Computed values

Pd4Zn (R-3m), C interstitial; r2SCAN; binding energy E_b of one inserted C atom: -0.22 eV; lattice volume expansion due to a single carbon interstitial: 8.4 Å^3; net cell magnetic moment change ΔM for one added C atom: 4.11 μ_B
Y4C5 (P2/m); r2SCAN; ΔH_f: -0.5 eV atom⁻¹
Hf3Ni7 (P-1), (10-1) face, no spin; r2SCAN; specific surface energy: 2.4 J m⁻²
Ba4LaO5 (I4), (001) face; r2SCAN; specific surface energy: 0.4 J m⁻²
C40 vanadium disilicide (P6422), (11-21) face; the study of adsorption in BEEF-vdW (on RPBE's structures); standard deviation of the hydrogen adsorption energy over the BEEF-vdW ensemble: 0.06 eV; BEEF-vdW ensemble spread in ΔE_ads(CH3): 0.11 eV; Bayesian error estimate (BEEF-vdW) for the difference in hydrogen and CH3 adsorption energies: 0.12 eV
spinel Sn3N4 (Fd-3m); r2SCAN+rVV10; modulus of rigidity (G): 108 GPa; E: 272 GPa [observed: shear modulus = 64 GPa (γ, spinel, nanoindentation)]
CdSiAsP (I212121), neutral Cd vacancy, Cd-rich; r2SCAN+rVV10; formation enthalpy: 2.7 eV
Y3AlN (Pm-3m); PBEsol; bulk modulus: 95 GPa
LaPO4 (P6222); r2SCAN+rVV10; net spin moment: 0.0 μB per atom
gamma-lithium beryllium silicate, (110) face; r2SCAN+rVV10; electron affinity χ from a semilocal functional: 0.43 eV; VBM depth below vacuum (semi-local functional): 6.97 eV
HfVTc (Imma), (001) surface; r2SCAN; work function: 3.8 eV
BaSrZnTeO6 (F-43m), (210) face; r2SCAN; specific surface energy: 1.2 J m⁻²
LaOSe (Cmce); HSE06; net spin moment: 0.0 μB per atom
BaCu2In5 (Immm), (100) face; r2SCAN; specific surface energy: 0.7 J m⁻²
GeIrSe (P21); r2SCAN; net spin moment: 0.0 μB per atom
Sr16MoSi7O32 (P1), (100) face; PBEsol; specific surface energy: 0.9 J m⁻²